Calculated properties

1. H-covered Si(100)-p(2×1) with all dimers doubly occupied (one H per dimer Si), Ga atom (in Cl3Ga; bonded to 3 Cl, and to Si of the surface) of reacted GaCl3 (inserted into a surface Si-Si bond), surface coverage 0.85 nm⁻²: r²SCAN ΔSCF on r²SCAN+rVV10 geometries (remark: its lab check passed, but had no case like this; its calibration, in a metal, may not carry over; other products may be lower) core-level Ga 2p3/2 binding energy (from the vacuum level of the adsorbate-free surface, calibrated to one measured line) 1122.47 eV